V₄ZnC₂S (P6̄m2)
functional: HSE06
energy of formation: -0.67 eV per atom

Zr₃SeS₅ (R3)
functional: HSE06+D3(BJ)
energy of formation: -1.81 eV per atom

CaCd2ZnTe4 (R3m)
functional: BEEF-vdW
energy of formation: -0.67 eV per atom

InRhF6 (R-3)
functional: WC
energy of formation: -1.94 eV per atom

AlNO₄ (P2₁)
functional: PBEsol+D3(BJ)
remark: doubtful: it includes the strain energy of another functional's geometry
energy of formation: -1.13 eV per atom

MgGa (Cmcm)
functional: MS0
energy of formation: -0.16 eV per atom
measured: MgGa (I41/a): formation enthalpy = -26 kJ/mol (referred to solid Mg and solid Ga)

MoPtAl₂ (P4/mmm)
functional: HSE06
energy of formation: -0.66 eV per atom

W₂Re₂S₇Se (P3m1)
functional: HSE06+D3(BJ)
energy of formation: -0.67 eV per atom